DFT results

compound & system & theory & remark & result \\
\hline
otherwise H-covered Ge(001)-2×1 & reaction SnCl3* + H* → SnCl2* + HCl(g) (elimination from an adsorbed fragment; the group's Cl leaves with the other site's H) at the two atoms of one dimer (Ge-SnCl3 and Ge-H), 2.56 nm² cell & HSE06-D3(BJ)//r2SCAN+rVV10 & not checked against measurements; the surface rearranged as it relaxed & energy of reaction to the separated products, best of the sites examined 1.21 eV \\
the reaction CCHCHCHCO* → CHCHCHC* + CO* on Pt(111) & - & r2SCAN+rVV10//rev-vdW-DF2 & not checked against measurements & reaction energy with each species adsorbed separately -0.53 eV \\
reaction Al(iPr-amd)Cl2* → AlCl2* + iPr-amd* on Al/Cu-terminated θ-CuAl2(101) & iPr-amd: N,N'-diisopropylacetamidinate & r2SCAN+rVV10//rev-vdW-DF2 & this method puts whole depositions too far uphill & reaction energy with each species adsorbed separately 0.30 eV \\
reaction Zr(CH3)2Cp2* → Zr(CH2)(CH3)Cp2* + H* on Si-terminated ZrSi2(021) (axes c < a < b) & - & optB88-vdW//rev-vdW-DF2 & this method puts whole depositions too far uphill & reaction energy with each species adsorbed separately -0.93 eV \\
(01-12) face of α-AlF3 after addition of one AlF3 formula unit & ligand transfer F* + Al(CH3)3 → CH3* + AlF(CH3)2, which hands CH3 to the added Al atom (originally bonded to 5 F; already with 2 CH3 in place of as many F), cell area 1.92 nm² & rev-vdW-DF2//r2SCAN+rVV10 & not checked against measurements; other bonds change too & reaction energy from the separated reactants to the adsorbed products, before desorption -0.92 eV \\
amorphous CaMgSi2O6 & reaction Mg-O + NH3 → Mg-NH2 + H-O of one molecule with one Mg-O bond, at one 2.19 Å bond picked as typical, with the attacked Mg bonded to 6 O, and the leaving O to 1 Si, 2 Mg and 1 Ca at angles of 93°, 113° and 138° to the bond & PBE0-D3(BJ) on r2SCAN+rVV10 geometries & the same calculation in r2SCAN+rVV10 missed its lab check on reaction energies; a learned potential made the glass; other bonds change too; the search is unsure in glasses with a metal & energy of the product minus that of the free molecule plus the empty glass 1.54 eV \\
CH3NH(a) → CH3(a) + NH(a) at the Al-terminated NiAl(100) surface & - & RPBE//rev-vdW-DF2 & not checked against measurements & reaction energy with each species adsorbed separately -0.36 eV \\
the reaction CHCHCCHCHCHCO* → CHCHCHCCHCH* + CO* on Rh(100) & - & optB88-vdW//rev-vdW-DF2 & not checked against measurements & reaction energy with each species adsorbed separately -0.32 eV \\
α-cristobalite SiO2(101) with 4.9 single silanols per nm² & reaction O-AlMeCl* + H → O-AlMe* + HCl (ligand's removal by a hydrogen atom; following O-H* + AlMe2Cl → O-AlMeCl* + CH4; the grafted Al is bonded to one O and one OH of the surface), 1.63 nm² cell & HSE06-D3(BJ)//r2SCAN+rVV10 & not checked against measurements & ΔE_rxn (separated reactants → separated products) 1.04 eV; reaction energy from isolated reactants to adsorbed products (before desorption) 0.71 eV; volatile by-product desorption energy 0.33 eV \\
a-InGaZnO4 (6.9 OH/nm²) & reaction O-H* + SnCl4 → O-SnCl3* + HCl (first ligand exchange), simulation cell of area 1.16 nm² & RPBE//r2SCAN+rVV10 & not checked against measurements; one patch of a glass that a learned potential made; other bonds change too & ΔE_rxn (separated reactants → separated products) 0.47 eV \\
reaction Hf(CH3O)(MeCp)2(CH3)(NH)* → Hf(CH3O)(MeCp)2(NH)* + CH3* on Hf/N-terminated HfN(100) & - & optB88-vdW//rev-vdW-DF2 & this method puts whole depositions too far uphill & reaction energy with each species adsorbed separately -0.97 eV \\
elementary step Al(CH3)2BrCl(ads) + ZrBr3(ads) → Zr(CH3)Br3(ads) + Al(CH3)BrCl(ads) on Al-terminated D0_23 ZrAl3(110) & - & optB88-vdW//rev-vdW-DF2 & this method puts whole depositions too far uphill & reaction energy with each species adsorbed separately -0.77 eV \\